Computed values

[r2SCAN] nitrogen vacancy near the SiO₂/GaN(1-100) interface, distance from interface 2 into GaN = 1.8 Å, 4 bonds to Ga (remark: one site in one model; one charge is only metastable; not converged with the cell's size; the same calculation in HSE06 missed its lab check): ε(-1/-2) − E_VBM, GaN = 4.07 eV
[HSE06] an O vacancy near the interface of Al2O3 on GaN(0001), 3.8 Å into the amorphous Al2O3 from interface 2, the N face, (000-1), of GaN against Al2O3, at a site bonded to 4 Al (remark: one site in one model; a metastable level; the glass itself may hold the carrier; this method missed its lab check): ε(+1/0) − E_VBM, GaN = 3.16 eV, trap depth below the GaN conduction band edge, +1/0 transition = 0.05 eV, (+1/0) charge transition level above the a-Al₂O₃ VBM = 4.20 eV, E_c − E(+1/0), amorphous Al₂O₃ = 1.24 eV
[HSE06] N vacancy near the Si₃N₄/GaN interface, polar faces of GaN, 6.0-Å depth in GaN relative to interface 2, (000-1) (N-polar) GaN face adjoining Si₃N₄, bonded to 4 Ga atoms (remark: one site in one model; a metastable level; this method missed its lab check): ε(+3/+2) − E_VBM, GaN = 0.34 eV, trap depth below the GaN conduction band edge, +3/+2 transition = 2.87 eV, (+3/+2) charge transition level above the a-Si₃N₄ VBM = 0.10 eV, E_c − E(+3/+2), amorphous Si₃N₄ = 4.34 eV, ε(+2/+1) − E_VBM, GaN = 0.30 eV, trap depth below the GaN conduction band edge, +2/+1 transition = 2.91 eV
[r2SCAN] near-interface V_N in a pseudomorphic Al₀.₂₅Ga₀.₇₅N/GaN(0001) heterostructure, 3.5 Å into Al₀.₂₅Ga₀.₇₅N from interface 1, Ga-face GaN (0001) / Al₀.₂₅Ga₀.₇₅N, mixed 1 Al, 3 Ga coordination (remark: one site in one model; a metastable level in HSE06; the same calculation in HSE06 missed its lab check): ε(+3/+2) − E_VBM, GaN = 0.14 eV